Compound, Space group, Case, Theory, Remark, E_form [eV]
NiPtGeSi, Pm, "neutral germanium vacancy (8-fold site), vs. pure elements, 32 atoms/cell", DFT (PBE), -, 1.18
CrB-type YbSi, Cmcm, "neutral argon in an interstitial position, ytterbium-rich, 32 atoms/cell", DFT (PBEsol), -, 4.29
α-quartz SiO2, P3221, "neutral Si vacancy, 27-atom cell, O-rich", DFT (r2SCAN), doubtful: it includes the strain energy of another functional's geometry, 7.62
MoSi3C4, Cm, "neutral C-on-Si antisite (site 5 of 6), 32-atom cell, from the pure elements", PW91, doubtful: it includes the strain energy of another functional's geometry, 4.22
AlGaInAs₃, Imm2, "neutral arsenic vacancy (next to 2 Al and 2 In), vs. pure elements, 30 atoms/cell", DFT (PBEsol), -, 2.88
CoNi2Si6, Immm, "neutral Co interstitial, 36-atom cell, from the pure elements", PET-OMat-S (machine-learned potential), -, -0.10
SnSi₂Ge₃, P3m1, "neutral oxygen in an interstitial position, vs. pure elements, 24 atoms/cell", DFT (LDA), doubtful: it includes the strain energy of another functional's geometry, -2.79
Cs₂Ge₂Br₃I₃, Cm, "neutral bromine vacancy (next to 1 Ge), vs. pure elements, 30 atoms/cell", DFT (PBEsol), -, 2.76
NiAs-type PtSb, P63/mmc, "neutral B interstitial, 32-atom cell, Sb-rich", DFT (PBE), -, 2.43
ordered Mg₀.₂Zn₀.₈O, R3m, "neutral oxygen vacancy (site 3 of 5), vs. pure elements, 30 atoms/cell", SevenNet-l3i5 (machine-learned potential), -, 4.51
NiCo₂Si₆, C2/m, "neutral nickel vacancy, vs. pure elements, 36 atoms/cell", DFT (PBEsol), -, 2.53
ordered Pd₃Zn₀.₅Hg₀.₅, P6̄m2, "neutral zinc on the palladium site (site 2 of 2), vs. pure elements, 24 atoms/cell", PET-OMat-S (machine-learned potential), -, -0.91